α-Al<sub>2</sub>O<sub>3</sub> (R-3c, No. 167), phosphorus atom occupying an aluminum lattice site (P<sub>Al</sub>), charge -1, spin 1/2, about C3 symmetry, nucleus: Al with 6 O at 1.79 to 2.06 Å, 2.96 Å from the atom with the most spin, mean of 3 alike; DD-PBE0 on HSE06 geometries (remark: the isotropic part lacks core polarization); isotropic hyperfine parameter a for ²⁷Al 2.89 MHz; b(²⁷Al) = (A<sub>∥</sub> − A<sub>iso</sub>)/2 0.62 MHz
w-AlN, oxygen-vacancy pair (O<sub>N</sub>–Va<sub>Al</sub>), charge 0, spin 1, about Cs symmetry, nucleus: Al with 4 N at 1.82 to 1.92 Å, 3.14 Å from the atom with the most spin, mean of 2 alike; r2SCAN on HSE06 geometries (remark: the isotropic part lacks core polarization); isotropic hyperfine parameter a for ²⁷Al -5.98 MHz; b(²⁷Al) = (A<sub>∥</sub> − A<sub>iso</sub>)/2 -0.25 MHz